DFT results

* lithium magnesium zinc antimonide (Li3MgZn2Sb3) (Imm2, No. 44): r2SCAN with spin-orbit coupling split-off energy Δ0 at the VBM in r²SCAN 0.664 eV, valence-band-edge spin splitting calculated with r²SCAN 0.000 meV, Rashba parameter at the VBM (r2SCAN) 0.07 eV Å, uniaxial share of the spin texture around the valence band maximum, calculated with r2SCAN 98 %, r2SCAN spin splitting at the conduction band minimum 0.000 meV
* magnesium titanium boride (Mg2TiB6) (P6/mmm, No. 191): phonons alone in r2SCAN, at 300 K r2SCAN electron mean free path at 300 K 16.2 nm